2H-molybdenum(IV) telluride [#194], +1.5% uniaxial strain along [1-100] by PBEsol on HSE06 bands+SOC => electron mobility (directional average, 300 K) 167.4 cm² V⁻¹ s⁻¹, electron mobility μ_e in the loading direction at T = 300 K 137.5 cm² V⁻¹ s⁻¹, average electron mobility perpendicular to the stress at 300 K 182.4 cm² V⁻¹ s⁻¹, directionally averaged hole mobility at 300 K 83.50 cm² V⁻¹ s⁻¹, hole mobility parallel to the applied stress at 300 K 111.4 cm² V⁻¹ s⁻¹, average hole mobility perpendicular to the stress at 300 K 69.57 cm² V⁻¹ s⁻¹
GaBNP [Pmc21], -2.4% uniaxial strain along [100] by PBEsol on HSE06 bands+SOC => electron mobility (directional average, 300 K) 374.8 cm² V⁻¹ s⁻¹, electron mobility μ_e in the loading direction at T = 300 K 262.7 cm² V⁻¹ s⁻¹, average electron mobility perpendicular to the stress at 300 K 430.9 cm² V⁻¹ s⁻¹, directionally averaged hole mobility at 300 K 192.0 cm² V⁻¹ s⁻¹, hole mobility parallel to the applied stress at 300 K 449.2 cm² V⁻¹ s⁻¹, average hole mobility perpendicular to the stress at 300 K 63.34 cm² V⁻¹ s⁻¹
Mg3ZnO4 [#12], +1.6% biaxial strain in the (010) plane by PBEsol on HSE06 bands+SOC => electron mobility (directional average, 300 K) 222.0 cm² V⁻¹ s⁻¹, electron mobility μ_n (avg. in strained plane, T = 300 K) 227.4 cm² V⁻¹ s⁻¹, electron drift mobility at 300 K, perpendicular to the strain plane 211.2 cm² V⁻¹ s⁻¹
InGaN2 [#122] by PBEsol on HSE06 bands+SOC => electron mobility (directional average, 300 K) 2231 cm² V⁻¹ s⁻¹, electron mobility perpendicular to the c axis at 300 K 2290 cm² V⁻¹ s⁻¹, electron mobility along the c axis at 300 K 2113 cm² V⁻¹ s⁻¹, directionally averaged hole mobility at 300 K 68.59 cm² V⁻¹ s⁻¹, hole mobility in the ab plane at 300 K 66.03 cm² V⁻¹ s⁻¹, hole mobility μ_h along [001] at 300 K 73.73 cm² V⁻¹ s⁻¹
GaB2NP2 [P3m1] by PBEsol on HSE06 bands+SOC => electron mobility (directional average, 300 K) 261.1 cm² V⁻¹ s⁻¹, electron mobility perpendicular to the c axis at 300 K 242.5 cm² V⁻¹ s⁻¹, electron mobility along the c axis at 300 K 298.3 cm² V⁻¹ s⁻¹, directionally averaged hole mobility at 300 K 208.7 cm² V⁻¹ s⁻¹, hole mobility in the ab plane at 300 K 290.4 cm² V⁻¹ s⁻¹, hole mobility μ_h along [001] at 300 K 45.36 cm² V⁻¹ s⁻¹
Sc3AlN4 [#221], at 20 GPa by PBEsol on HSE06 bands+SOC => electron mobility (directional average, 300 K) 411.4 cm² V⁻¹ s⁻¹, directionally averaged hole mobility at 300 K 262.2 cm² V⁻¹ s⁻¹
ScInAl2N4 [R-3m], -1.2% biaxial strain in the (0001) plane by PBEsol on HSE06 bands+SOC => electron mobility (directional average, 300 K) 234.7 cm² V⁻¹ s⁻¹, electron mobility μ_n (avg. in strained plane, T = 300 K) 255.8 cm² V⁻¹ s⁻¹, electron drift mobility at 300 K, perpendicular to the strain plane 192.5 cm² V⁻¹ s⁻¹, average hole mobility in the strained plane at 300 K 48.80 cm² V⁻¹ s⁻¹
wurtsalt ZnZrN2, +3% biaxial strain in the (0001) plane by PBEsol on HSE06 bands+SOC => electron mobility (directional average, 300 K) 23.89 cm² V⁻¹ s⁻¹, electron mobility μ_n (avg. in strained plane, T = 300 K) 30.31 cm² V⁻¹ s⁻¹, electron drift mobility at 300 K, perpendicular to the strain plane 11.04 cm² V⁻¹ s⁻¹, directionally averaged hole mobility at 300 K 80.62 cm² V⁻¹ s⁻¹, average hole mobility in the strained plane at 300 K 102.4 cm² V⁻¹ s⁻¹, hole mobility perpendicular to the strained plane at 300 K 37.10 cm² V⁻¹ s⁻¹
AlBN2 [#6], -1.5% biaxial strain in the (100) plane by PBEsol on HSE06 bands+SOC => electron mobility (directional average, 300 K) 154.1 cm² V⁻¹ s⁻¹, electron mobility μ_n (avg. in strained plane, T = 300 K) 183.5 cm² V⁻¹ s⁻¹, directionally averaged hole mobility at 300 K 19.52 cm² V⁻¹ s⁻¹, average hole mobility in the strained plane at 300 K 24.28 cm² V⁻¹ s⁻¹, hole mobility perpendicular to the strained plane at 300 K 9.994 cm² V⁻¹ s⁻¹
Ca2SSe [#123], +1.5% biaxial strain in the (001) plane by PBEsol on HSE06 bands+SOC => electron mobility (directional average, 300 K) 58.53 cm² V⁻¹ s⁻¹, electron mobility μ_n (avg. in strained plane, T = 300 K) 62.23 cm² V⁻¹ s⁻¹, electron drift mobility at 300 K, perpendicular to the strain plane 51.13 cm² V⁻¹ s⁻¹
Mg3ZnS4 [Cmmm] by PBEsol on HSE06 bands+SOC => electron mobility (directional average, 300 K) 127.3 cm² V⁻¹ s⁻¹
chalcopyrite silver aluminum disulfide [#122], +2.4% biaxial strain in the (110) plane by PBEsol on HSE06 bands+SOC => electron mobility (directional average, 300 K) 301.6 cm² V⁻¹ s⁻¹, electron mobility μ_n (avg. in strained plane, T = 300 K) 303.5 cm² V⁻¹ s⁻¹, electron drift mobility at 300 K, perpendicular to the strain plane 297.8 cm² V⁻¹ s⁻¹